First-principles data

harmonic transition-state theory on rev-vdW-DF2 gives the reaction CHCHCHCHCC* → CCHCHCHCC* + H* on Rh(100) (remark: this method missed its lab check on barriers) a log10 of the forward rate constant in s⁻¹ at 200 °C of 8.2, a log10 of the forward rate constant in s⁻¹ at 300 °C of 9.2, a log10 of the forward rate constant in s⁻¹ at 400 °C of 9.8 and a log10 of the backward rate constant in site⁻¹ s⁻¹ at 300 °C and unit coverages of 6.1. harmonic transition-state theory on optB88-vdW//rev-vdW-DF2 predicts that the reaction TiCp2* + H* → Ti(Cp)* + CpH* on Si/Ti-terminated C54-TiSi2(131) (axes a < b < c) (remark: the same calculation in rev-vdW-DF2 missed its lab check on barriers; an adsorbate's ring lies on the surface, and has nearly left its metal; only an estimate, as no saddle converged) has a base-10 logarithm of the per-site forward rate constant in s⁻¹ at 200 °C and unit coverages of -7.4, a base-10 logarithm of the per-site forward rate constant in s⁻¹ at 300 °C and unit coverages of -3.7 and a base-10 logarithm of the per-site forward rate constant in s⁻¹ at 400 °C and unit coverages of -1.1.